Computed values

DFT-r2SCAN run on polar orthorhombic (Pca21) HfO2 with Ca on 6.25% of the cation sites and Nb on 12.5% of the cation sites, stress-free, one quasi-random Hf26Nb4Ca2O64 cell, single domain, axis 1 the long one and 3 along the polarization as counted from fluorite (remark: not checked against measurements; linear only in small strains) finished: e33 = -1.37 C/m2, e31 = -2.13 C/m2, e32 = -1.59 C/m2, e15 = -0.20 C/m2, e24 = 1.22 C/m2
DFT-PBEsol run on ZnS (wurtzite), Ca content 8.33% of cation sites, 0 GPa, Zn44Ca4S48 quasirandom supercell, single configuration, one polar domain (remark: not checked against measurements) finished: e33 = 0.54 C/m2, e31 = -0.20 C/m2, e15 = -0.12 C/m2, effective thin-film piezoelectric coefficient e31,f = -0.44 C/m2
r²SCAN+rVV10 run on wurtzite GaN with Zn on 8.33% of the cation sites and Hf on 8.33% of the cation sites, (0001) film at +2% biaxial strain, one quasi-random Ga40Zn4Hf4N48 cell, single domain (remark: not checked against measurements) finished: e33 = 1.52 C/m2, e31 = -0.33 C/m2, e15 = -0.18 C/m2, effective thin-film piezoelectric coefficient e31,f = -0.83 C/m2
DFT-HSE06 run on polar orthorhombic (Pca21) Hf0.5Zr0.5O2 with Sc on 12.5% of the cation sites and W on 6.25% of the cation sites, stress-free, one quasi-random Hf13Zr13Sc4W2O64 cell, single domain, axis 1 the long one and 3 along the polarization as counted from fluorite (remark: not checked against measurements) finished: e33 = -1.71 C/m2, e31 = -2.84 C/m2, e32 = -1.86 C/m2, e15 = -0.54 C/m2, e24 = 0.42 C/m2